[SCAN] InGa2TeSe2, atomically thin sheet, +1% uniaxial strain in its plane, at right angles to a shortest lattice vector (remark: doubtful): IP = 5.44 eV